ScPtIn2 (space group Cmcm), (001) surface, 11.4 Å film; HSE06 hybrid DFT (remark: doubtful: it includes the strain energy of another functional's geometry); surface energy γ: 1.31 J m⁻²
YCo2Ge2 (space group I4/mmm), (100) surface, 7.8 Å film; vdW-DF3-opt1 (remark: doubtful: it includes the strain energy of another functional's geometry); surface energy γ: 2.03 J m⁻²
Ba2GeNAs (space group P21/m), (010) surface, 4.2 Å film; GGA-PBEsol; surface energy γ: 0.44 J m⁻²
rhombohedral Ta6Zn7(10-11) surface (space group R-3m), 4.3 Å film; r2SCAN+SOC (remark: doubtful: it includes the strain energy of another functional's geometry); surface energy γ: 2.45 J m⁻²
tetragonal TiAl(001) surface (space group I41/amd), 10.9 Å film; GGA-PBEsol; surface energy γ: 1.83 J m⁻²
rhombohedral InGa4P2Sb3(11-20) surface (space group R3m), 6.3 Å film; DFT-LDA (remark: doubtful: it includes the strain energy of another functional's geometry); surface energy γ: 0.69 J m⁻²
RhO2 (space group Pa-3), (110) surface, 6.8 Å film; DFT-LDA (remark: doubtful: it includes the strain energy of another functional's geometry); surface energy γ: 2.22 J m⁻²
cubic CsLiSeO4(110) surface (space group F-43m), 11.5 Å film; GGA-PBEsol; surface energy γ: 0.21 J m⁻²
Y2ScCu3 (space group P4/mmm), (101) surface, 9.6 Å film; SOGGA (remark: doubtful: it includes the strain energy of another functional's geometry); surface energy γ: 1.63 J m⁻²
Pb3CdS2Se2 (space group R-3m), (11-20) surface, 4.2 Å film; HSE06 hybrid DFT; surface energy γ: 0.14 J m⁻²
monoclinic In2Al3P3As2(010) surface (space group Cm), 4.0 Å film; r2SCAN meta-GGA; surface energy γ: 0.64 J m⁻²
tetragonal Mn2Hg5(100) surface (space group P4/mbm), 9.7 Å film; GGA-PBEsol; surface energy γ: 0.70 J m⁻²